Calculated properties

ZrCuGa (F-43m), (110) surface, 10.5 Å film / r2SCAN / mean distance to the nearest neighbour: 2.525 Å / distance between the film's outermost nuclei: 8.429 Å / shortest distance between two atoms: 2.469 Å
IrCdRbCl₆ (P312), (11-20) surface plane, film 9.8 angstroms in thickness / HSE06 / electron affinity: 4.76 eV
AgPdSr₂ (Fm-3m), (110) surface plane, film 10.6 angstroms in thickness / mTASK / density of states within about 0.2 eV of the Fermi level: 0.510 states/eV per atom
Pt₂SnS₂Se₄ (Cm), V_Se⁰ center (site 1 of 4), 36-atom supercell, elemental reference states / r2SCAN+D3(BJ) / formation energy: 2.19 eV
Al₂WTi₃C₂ (P3m1), Zr_Ti center (site 2 of 3), 1-in-12 replacement / optB86b-vdW / density of states within about 0.4 eV of the Fermi level: 0.397 states/eV per atom
Ga₉Cu₂Ca₃ (Immm), Si_Ga center (6-fold site), 2.78% Si doping / HSE06 / density of states within about 0.4 eV of the Fermi level: 0.217 states/eV per atom
Be₂MgSe₃ (Cc) / DD-RSH-CAM / computed widest gap near the Fermi level: 4.172 eV / computed gap between filled and empty levels: 4.172 eV
Ga₄Ru₄Ca₃ (I-43m), Ca_Ru⁰ center, 33-atom supercell, elemental reference states / optB88-vdW (remark: doubtful: it includes the strain energy of another functional's geometry) / formation energy: 1.46 eV
Ga₂In₂BAs₅ (I-4m2) / PET-MAD-S 1.6+D3(BJ) (machine-learned potential) / bulk modulus: 71 GPa
ordered Cd₀.₇₅Zn₀.₂₅Se₀.₅Te₀.₅ (Pmm2), Teᵢ⁰ center, periodic cell with 32 atoms / HSE06 / largest shift of a host atom: 1.474 Å
Sb₂Te₂O₇ (C2/m) / PBEsol / mean electronic relative permittivity: 5.556 / long-wavelength refractive index (mean over directions): 2.357
Al₅CuMn₄ (P4/mmm), V_Cu⁰ center, periodic cell with 40 atoms / PBEsol / density of states within about 0.4 eV of the Fermi level: 0.537 states/eV per atom / spin polarisation near the Fermi level: -33.59 % / net spin moment of the cell: 35.14 μB / largest spin moment on one atom: 2.318 μB